Simulation summary

DFT-r2SCAN run on Cu7P (Fm-3m) finished: field gradient Vzz (P) = 0.00 ×10²¹ V/m²
DFT-r2SCAN run on NbWAl6 (P4/mmm) finished: states at Fermi level with spin-orbit coupling = 0.38 per eV per atom, cohesive energy with spin-orbit coupling = 4.74 eV/atom
r²SCAN+rVV10 run on Cd(C2H6OS)2(SCN)2 (P-1) finished: formation energy = -0.22 eV/atom
r²SCAN+rVV10 run on Na3SnCl6 (R3) finished: nearest neighbours (Sn–Cl) = 2.63 Å, nearest neighbours (Na–Cl) = 2.73 Å
r²SCAN shifted to the HSE06 gap run on YAgW2O8 (C2/m) finished: onset of direct absorption at 1 per μm = 4.73 eV, calculated onset above band gap = 0.22 eV, onset of direct absorption at 10 per μm = 5.16 eV, direct absorption at 589 nm = 0.00 per μm, efficiency of an ideal solar cell 0.5 μm thick by direct absorption = 0.0 %
r²SCAN+U run on Cu3Mn4O12 (Im-3) finished: bulk modulus = 216 GPa
r²SCAN+U+rVV10 run on CsCrVI6 (P312) finished: electron mass (in the ab plane) = 7.3 m_e, electron mass (along c) = 8.8 m_e
DFT-r2SCAN run on ZrNbSb (Pnma) finished: electrons per atom (filled shells, Zr 4d) = 3.2, band centre from the Fermi level (filled shells, Zr 4d) = -2.30 eV, electrons per atom (filled shells, Nb 4d) = 4.5, band centre from the Fermi level (filled shells, Nb 4d) = -2.24 eV, electrons per atom (filled shells, Sb 5s) = 1.4, band centre from the Fermi level (filled shells, Sb 5s) = -10.78 eV
r²SCAN+U run on NiCo2AsO6 (R3) finished: field gradient Vzz (Ni) = 0.174 ×10²¹ V/m², field gradient's asymmetry (Ni) = 0.00, quadrupole coupling size (Ni) = 0.683 MHz, highest NQR line (Ni) = 0.342 MHz, field gradient Vzz (As) = 1.42 ×10²¹ V/m², field gradient's asymmetry (As) = 0.00
r²SCAN+rVV10 run on Ga4GeSb2Se (I-42m) finished: electrons per atom (filled shells, Ga 4s) = 1.1, band centre from the valence band top (filled shells, Ga 4s) = -6.78 eV, electrons per atom (filled shells, Ga 4p) = 1.9, electrons per atom (filled shells, Ge 4s) = 1.2, band centre from the valence band top (filled shells, Ge 4s) = -8.66 eV, electrons per atom (filled shells, Ge 4p) = 2.9
DFT-r2SCAN run on SmNi2P2 (I4/mmm) finished: mean interband ε2 from 800 to 2500 nm = 26
DFT-r2SCAN run on Sc2MnIn (P4/mmm) finished: quadrupole coupling size (Mn) = 24.3 MHz, highest NQR line (Mn) = 7.28 MHz, field gradient Vzz (In) = -7.16 ×10²¹ V/m², field gradient's asymmetry (In) = 0.00, quadrupole coupling size (In) = 134 MHz, highest NQR line (In) = 22.3 MHz
DFT-r2SCAN run on Au3O2(CO3)2 (P21/c) finished: mean Bader charge (Au) = 1.18 e, mean Bader charge (C) = 2.37 e, mean Bader charge (O) = -1.04 e
r²SCAN shifted to the HSE06 gap run on Pr3WO6(BO3) (P63) finished: refractive index at 589 nm (across c) = 2.04, refractive index at 589 nm (along c) = 2.08
r²SCAN+rVV10 run on BiCmI6 (C2) finished: electrons per atom (filled shells, Bi 6s) = 2.0, band centre from the valence band top (filled shells, Bi 6s) = -10.06 eV, electrons per atom (filled shells, Bi 6p) = 2.3, electrons per atom (filled shells, Cm 6d) = 1.9, electrons per atom (filled shells, Cm 5f) = 7.2, band centre from the valence band top (filled shells, Cm 5f) = -2.59 eV
r²SCAN+rVV10 run on UBr4F (I4/m) finished: volume = 31.9 Å³/atom
DFT-r2SCAN run on SmZnTl (P63/mmc) finished: bulk modulus = 68 GPa
r²SCAN+rVV10 run on Y3AlTe (C2/m) finished: plasma frequency = 1.69 eV, rms Fermi velocity = 2.63 ×10⁵ m/s, resistivity times mean free path = 46.9 ×10⁻¹⁶ Ω m², lowest plasma frequency = 1.00 eV, highest plasma frequency = 2.53 eV, resistivity times mean free path along best axis = 21.6 ×10⁻¹⁶ Ω m²
DFT-r2SCAN run on Zn7Ga5 (C2/m) finished: elastic constant (C11) = 162 GPa, elastic constant (C12) = 48.3 GPa, elastic constant (C13) = 60.6 GPa, elastic constant (C22) = 91.2 GPa, elastic constant (C23) = 59.5 GPa, elastic constant (C33) = 75.8 GPa
DFT-HSE06 run on AgAuF5 (C2/c) finished: calculated least direct gap = 2.62 eV, calculated band gap with spin-orbit coupling = 2.50 eV
DFT-r2SCAN run on Ba2In4Ga3Bi (P-4m2) finished: colour CIELAB (L*) = 82, colour CIELAB (a*) = 0.00, colour CIELAB (b*) = -2, colour CIELAB (C*) = 2
r²SCAN+U run on Zn4CoO5 (P3m1) finished: bulk over shear modulus = 3.70, longitudinal sound speed = 6.01 km/s, transverse sound speed = 2.68 km/s, mean sound speed = 3.02 km/s, Debye temperature = 395 K, minimum lattice thermal conductivity = 1.2 W/(m K)
DFT-r2SCAN run on Ba2PdIn2 (C2/m) finished: volume = 33.2 Å³/atom
DFT-r2SCAN run on FeNi4Ga (C2/m) finished: elastic constant (C46) = -27.0 GPa